crystal & symmetry & case & theory & volume [Å³ per atom] \\
\hline
ZnNiSb2 & P-3m1 & - & r²SCAN & 19.7 \\
HfRhPtZn & No. 119 & - & LDA & 14.9 \\
Sc2S2Te & No. 71 & +1.5% (100) biaxial strain & LDA & 23.8 \\
BaMgAl3 & No. 119 & - & PBEsol+D3(BJ) & 23.6 \\
GdCuOSe & No. 129 & - & r²SCAN & 16.7 \\
Ta3P5 & No. 63 & -1.5% (010) biaxial strain & PET-MAD-S 1.6 (machine-learned potential) & 18.5 \\
ordered MgSn0.5Si0.5N2 & No. 121 & at 10 GPa & r2SCAN-L & 11.4 \\
BeCd2STe2 & No. 119 & - & GGA-PBEsol & 26.7 \\